With PBEsol on HSE06 geometries, we obtain for the Vac_Ga–Si_Ga pair in wurtzite gallium mononitride (charge -1, spin 1/2, about C1 symmetry, nucleus: Ga with 4 N at 1.92 to 1.95 Å, 1.93 Å from the atom with the most spin) (remark: the isotropic part lacks core polarization) an isotropic hf interaction constant a of ⁶⁹Ga of -71.6 MHz and an anisotropic part (A∥ − a_iso)/2 of the ⁶⁹Ga hyperfine interaction of 3.08 MHz. Calculations on the Fᵢ–Sn_Ga pair in indium gallium zinc oxide in P2/m, #10 (Ga and Zn ordered in rows, charge +1, spin 1/2, about Cs symmetry, nucleus: Ga with 5 O at 1.90 to 2.01 Å, 2.01 Å from the atom with the most spin) with r²SCAN on HSE06 geometries (remark: the isotropic part lacks core polarization; in a test radical the isotropic part was over 25% off the all-electron value) yield an isotropic hf interaction constant a of ⁶⁹Ga of -102 MHz and an anisotropic part (A∥ − a_iso)/2 of the ⁶⁹Ga hyperfine interaction of -2.22 MHz. With HSE, we obtain for the Oᵢ–Oᵢ pair in beta-gallium sesquioxide in C2/m, #12 (charge +1, spin 1/2, about C1 symmetry, nucleus: Ga with 4 O at 1.79 to 2.03 Å, 2.41 Å from the atom with the most spin) (remark: this charge is never the stable one; the isotropic part lacks core polarization) an isotropic hf interaction constant a of ⁶⁹Ga of -8.66 MHz and an anisotropic part (A∥ − a_iso)/2 of the ⁶⁹Ga hyperfine interaction of 1.19 MHz. Calculations on the Vac_Ga–Vac_As pair in cubic gallium monoarsenide (charge -1, spin 1/2, about Cs symmetry, nucleus: Ga with 3 As at 2.47 Å, with the most spin) with PBEsol on HSE06 geometries (remark: this charge is never the stable one; the isotropic part lacks core polarization) yield an isotropic hf interaction constant a of ⁶⁹Ga of 806 MHz and an anisotropic part (A∥ − a_iso)/2 of the ⁶⁹Ga hyperfine interaction of 61.1 MHz. With HSE, we obtain for a vacancy of Ga next to a vacancy of P in zinc-blende GaP in F-43m (charge -3, spin 1/2, about Cs symmetry, nucleus: Ga with 3 P at 2.39 to 2.41 Å, with the most spin) (remark: the isotropic part lacks core polarization) an isotropic hf interaction constant a of ⁶⁹Ga of 2384 MHz and an anisotropic part (A∥ − a_iso)/2 of the ⁶⁹Ga hyperfine interaction of 73.2 MHz.